Formula & Space group & System & Method & Remark & Result \\
\hline
Ba2Pa6OsIr & Fm-3m & - & r²SCAN & - & energy of formation 0.4 eV/atom \\
V Σ5(310) STGB with C segregation & - & - & our DFT code (PBE) & - & segregation energy -1.63 eV per solute; embrittling potency -1.25 eV per solute; segregation energy of the least bound solute -1.63 eV; boundary expansion 0.234 Å \\
4H-SiC:Al,Sn ([Al] = 10^20.1 cm⁻³, [Sn] = 10^19.6 cm⁻³, growth temperature 2000 °C, anion share 0) & - & - & our DFT code (r2SCAN) & - & log10 of the holes per cm³ 19.57; acceptor level 0.160 eV; supersaturation 1.66 eV \\
LaGeTe & I4/mmm & - & r2SCAN+rVV10 & - & net moment 0.0 μB/atom \\
CsCaAl5Ge3 & P4mm & - & PBE & - & net moment 0.0 μB/atom \\
Si: silicon with 1 C and 1 P added, and 3 Si removed, in charge state +1, structure 9a2a79 & - & - & our DFT code (PBEsol) & - & energy from the start -0.32 eV \\
CaGdPt2 & Fm-3m & - & r²SCAN & - & calculated band gap 0.0 eV \\
(001) ZrTiAs surface & #139 & - & PET-MAD & - & transition-state energy for splitting NH3 by a learned potential, which relaxed the structures 0.19 eV; adsorption energy of whole NH3 by a learned potential, which relaxed the structures -0.87 eV; energy of NH3's fragments side by side by a learned potential, which relaxed the structures -1.82 eV \\
4H-SiC with aluminum doping of 10^19.9 cm⁻³ for a growth temperature of 1900 °C and an anion share of 1 & - & - & VASP (PBEsol with hybrid band edges) & - & log10 of the holes per cm³ 17.46; log10 of the compensating charge per cm³ 17.37; supersaturation -0.0464 eV \\
Ba2P7I & #11 & - & r2SCAN+rVV10 & - & calculated band gap 1.8 eV \\
sample of GaAs grown at 800 °C (anion share 0.25) with 10^17 Mg and 10^15 O dopant atoms per cubic centimeter & - & - & VASP (PBEsol) & an upper limit & log10 of the solubility per cm³ 10.00 \\
perovskite SrHfS3 & Pnma & P on S's site & r2SCAN+rVV10 & - & room-temperature width of the emission band 0.41 eV; defect's Huang-Rhys factor 19.9 \\
ZrAl4 & #74 & - & r²SCAN & - & energy of formation -0.3 eV/atom \\
Ga2In2As3P system at a strain level of +0.1 percent & - & - & HSE with spin-orbit coupling, exact exchange interpolated by composition & - & height of the lowest X or L valley 0.479 eV \\
Y6TeO12 & #148 & - & r²SCAN & - & net moment 0.0 μB/atom \\
LiAc2Ru & #225 & - & r²SCAN & - & net moment 0.0 μB/atom \\
FeAl2 & Fm-3m & - & r²SCAN & - & largest atomic moment 2.10 μB; magnetisation 0.00 T; size of the spin polarisation at Fermi level 0.0 %; lead of parallel spins over the best other order -26.5 meV per magnetic atom \\
1×10¹³ cm⁻³ Ge-doped InP with +0.3% lattice strain & - & - & VASP (r2SCAN) & the next with an even envelope & splitting to the next level 13.9 meV \\
TlPb2BrCl6 & #11 & - & r2SCAN+rVV10 & - & energy of formation -1.2 eV/atom \\
Ce2AsN2 & #139 & - & r²SCAN & - & density 6.53 g/cm³; cohesive energy 5.52 eV/atom; states at Fermi level 0.253 per eV per atom \\
10^19 cm⁻³ Zn-doped GaSb from growth at 650 °C and anion share 0.3 & - & - & VASP (PBEsol) & - & log10 of the holes per cm³ 19.63; acceptor level 0.0105 eV; log10 of the compensating charge per cm³ 14.98; supersaturation -0.644 eV \\
lithium indium tungstate & #15 & - & HSE06 & - & calculated least direct gap 4.73 eV \\
Y2Hf4Mo9Re3 & P-3m1 & (0001) surface & PBE & - & work function 2.7 eV \\
Be3Te2Br2 & #122 & - & HSE06 & - & calculated least direct gap 3.68 eV \\
Li2BaSrSb2 & #31 & - & HSE06 & - & calculated band gap 1.1 eV \\
(10-11) LiBaPt surface & #194 & - & PBE & - & surface energy 0.5 J/m2 \\
Zr2BBr2 & R-3m & - & rev-vdW-DF2 & - & density 5.60 g/cm³; energy above competing phases -52 meV/atom; states at Fermi level 0.27 per eV per atom \\
Al3AsSe3 & #8 & - & HSE06+D3 & - & net moment 0.0 μB/atom \\
Au on Pd(100), at 300 K and 0.02 ML/s & - & - & PBE & - & terrace barrier 0.594 eV; descent barrier 0.502 eV \\
MgRhAs & #62 & - & r²SCAN & - & density 6.88 g/cm³; energy above competing phases 71 meV/atom; cohesive energy 3.98 eV/atom; states at Fermi level 0.44 per eV per atom \\
KAcPb2 & #225 & - & r2SCAN+rVV10 & - & energy of formation -0.4 eV/atom \\
Li3MgTaO5 & #2 & - & GW (G₀W₀@r2SCAN) & - & calculated band gap 6.9 eV \\